Calculated properties

Formula & Symmetry & Theory & Remark & Result \\
\hline
cubic Fe$_{2}$Al$_{3}$Si & No. 227 & r²SCAN & - & formation enthalpy -0.26 eV atom⁻¹ \\
tetragonal Mg$_{2}$Zn$_{3}$SeS$_{4}$ & No. 119 & r²SCAN & - & hydrostatic charge constant (d$_{h}$) 0.0 pC/N; largest shear component of the piezoelectric tensor d$_{ij}$ 7.4 pC/N; highest piezoelectric coupling k² for thickness-shear vibration 2.6 %; clamped piezoelectric film sensing FoM 3.7 GV/m \\
tetragonal Sc$_{5}$CS$_{4}$ & No. 87 & r²SCAN & - & formation enthalpy -1.90 eV atom⁻¹ \\
monoclinic CsHgI$_{3}$ & No. 12 & G0W0@r²SCAN (with r²SCAN's spin-orbit coupling added) & - & theoretical spin-orbit-corrected G0W0 minimum direct gap 3.37 eV; theoretical energy difference between the lowest direct and fundamental quasiparticle gaps (G₀W₀ including spin–orbit coupling) 0.00 eV \\
erbium dititanate pyrochlore & - & HSE06 & 4f levels left out & theoretical direct gap E$_{g}$^dir 4.49 eV \\
orthorhombic CuMg$_{2}$GaS$_{4}$ & No. 31 & r²SCAN+rVV10 & - & net spin moment 0.00 μB/atom \\
orthorhombic BaTb$_{2}$O$_{4}$ & No. 62 & r²SCAN & - & bulk modulus 124 GPa \\
rhombohedral AuAlSiO$_{4}$ & No. 161 & r²SCAN & - & static dielectric constant 5.0 \\